Sn2GePb (space group P-4m2) was studied in PBEsol, where its formation energy equals 0.14 eV/atom.